DFT results

Compound & System & Theory & Theoretical E_gap [eV] & observed \\
\hline
purple plague (AuAl2) & - & BLYP & 0.00 & band gap = 0 eV (a metal, no gap) \\
AsSbSTe2 & atomically thin sheet & PBE0@PBE & 1.69 & - \\